Calculated properties

| Compound | Symmetry | Functional | Average volume per atom [A^3/atom] |
|---|---|---|---|
| Pb$_3$CdTe$_4$ | C2/m | GFN1-xTB (tight binding) | 29.8 |